1. AuPtCa2N (P4/mmm, no. 123): r2SCAN volume 19 Å³/atom
2. InNb5 (P4/mmm, no. 123): r2SCAN+D3(BJ)-ATM volume 18 Å³/atom
3. Zn2PbCs2Se4 (C2/m, no. 12): MACE-MPA-0+D3(BJ) (machine-learned potential) volume 30 Å³/atom
4. PtHf4S6Se4 (P3m1, no. 156): r2SCAN+D3(BJ) volume 23 Å³/atom